Compound	System	Theory	Remark	Contact hyperfine parameter for O-17 [MHz]	¹⁷O HFC tensor principal value of least magnitude [MHz]	Intermediate-magnitude ¹⁷O A-tensor principal component [MHz]	¹⁷O hyperfine coupling Azz (largest-magnitude principal value) [MHz]
low-density a-InGaZnO4 (ρ = 5.24 g/cm³)	O atom (neighbours Ga at 1.89 Å (which has 4 O), Zn at 2.05 Å (4 O), In at 2.15 Å (5 O), In at 2.33 Å (4 O); 3.13 Å from the defect) at an O vacancy (charge +1; the missing O was bonded to 2 In and 2 Zn; nearest metals In at 1.8 Å, In at 2.1 Å, Zn at 2.2 Å, Zn at 2.3 Å and Ga at 3.4 Å)	LAK on r2SCAN geometries	not checked against measurements; a learned potential made the glass; this form is never the stable one in HSE06	-40.1	-30.8	-31.1	-58.4